With HSE, we obtain for Ru at the Si position (RuSi) in a-Si₃N₄ (remark: this method missed its lab check in oxides; a learned potential made the glass) a trap level σ over sites (vertical transition -2 → -1, energies from Ev) of 0.38 eV.